r2SCAN gives CdCa$_{2}$TeO$_{6}$ [P2$_{1}$/c] a V/N of 12.8 A^3/atom.